First-principles data

## At2HLu [No. 194]
HSE06+BSE results
index of refraction at 589 nm (excitons included): 2.763

## tetragonal yttrium niobate [No. 88]
HSE06+BSE results
E_b (lowest direct exciton): 0.952 eV
energy of the first bright exciton: 4.897 eV
index of refraction at 589 nm (excitons included): 2.202

## CMo4N2Si [No. 25]
PBEsol results
ΔE_f: -0.22 eV atom⁻¹

## Ca2V2O7 [P-1], -1% biaxial strain in the (001) plane
PBEsol results
lowest optical-branch frequency at the BZ center (negative for an imaginary mode): 60.53 1/cm
ε_∞ (isotropic average): 4.105
orientationally averaged refractive index in the long-wavelength limit: 2.026

## TaIr5 [Cmmm], -0.75% biaxial strain in the (001) plane
PBEsol results
density of states N(E) averaged over approximately E_F ± 0.2 eV: 0.592 states/eV per atom
energy relative to the unstrained structure: 3.287 meV per atom
average in-plane stress (σ_xx + σ_yy)/2 (tensile > 0): -4.901 GPa

## LaNi2B2C (lanthanum nickel borocarbide) [No. 139]
r2SCAN+rVV10 results
average volume per atom: 11.5 A^3/atom

## zinc blende cadmium sulfide, +4.5% [110]/[001] shear strain
r2SCAN results
mean NN distance: 2.543 Å
minimum distance from S to its nearest neighbors: 2.543 Å
distance from S to its farthest first-shell neighbor: 2.555 Å

## BiNi6Sb [No. 65]
PBEsol results
computed E_gap: 0.00 eV

## CSn7 [No. 25]
MVS results
computed E_gap: 0.00 eV

## S4SrZn3 [No. 123]
PET-OMAD-S (machine-learned potential) results
lowest optical-branch frequency at the BZ center (negative for an imaginary mode): -157.0 1/cm

## Ni2O6SbSc [No. 146]
r2SCANh results
remark: not the ground state
computed E_gap: 3.90 eV

## CuAg2C3N3SeS2 [Cm]
r2SCAN results
m_h* (harmonic average over directions): 0.724 m₀
maximum phonon frequency at Γ (simulation cell): 2202 1/cm
mixing energy relative to CuAg2C3N3S3 and CuAg2C3N3Se3 in the Cm structure: -1.051 meV per atom

## Cs3O2S2Ta [No. 44], pressure: 2 GPa
r2SCAN results
average volume per atom: 30.7 A^3/atom

## B2NNi2Sr [No. 139]
MS2 results
average volume per atom: 11.2 A^3/atom

## Ga3N7Sc4 [No. 71], constrained to the Sc4In3N7 lattice
HISS results
computed E_gap: 2.88 eV

## AlHfIrRu [No. 216]
r2SCAN results
ΔE_f: -1.04 eV atom⁻¹